Crystal	Symmetry	Case	Functional	Electron work function [eV]
tetragonal PdNb2(101) surface	No. 140	6.0 Å thick	AM05	3.90